Computed values

formula  space group  case  method  valence band maximum below the vacuum level [eV]
ZnBeTe2  R3m, no. 160  (11-20) facet  DFT-r2SCAN  5.4
LiPtSc6I12  R-3  (11-20) surface  r2SCAN+rVV10  4.6
Ca7Ta16TeO48  Cm, no. 8  (010) facet  DFT-r2SCAN  5.0
NaSrSiTe3  C2/m, no. 12  (001) facet  DFT-r2SCAN  4.3
Li2MgCl4  P4122, no. 91  (110) facet  r2SCAN+rVV10  7.7
LaIn3S6  P21/m, no. 11  (10-1) facet  DFT-r2SCAN  6.2
Ag12Cu4SbBr15  Fmm2, no. 42  (100) facet  DFT-r2SCAN  6.0
calcio-olivine (dicalcium silicate)  -  (100) facet  DFT-r2SCAN  4.5
NaNi2ScO6  C2/m, no. 12  (001) facet, spin-paired calculation  r2SCAN+U+rVV10  4.9
calcium cyanamide (CaCN2)  R-3m, no. 166  (01-12) facet  DFT-r2SCAN  4.9
Al5As3S3  Pc, no. 7  (010) facet  r2SCAN+rVV10  6.0
Zr4Ti2TaMoSe16  C2/m, no. 12  (001) facet  r2SCAN+rVV10  5.7